First-principles data

compound  space group  theory  density of states at the Fermi level [per eV per atom]  γ_bare [mJ/(mol K²)]
Al4GaFe7  P-3m1, #164  r²SCAN  0.47  13.3
RhSc3Y3Si2  Amm2, #38  r²SCAN  0.41  8.73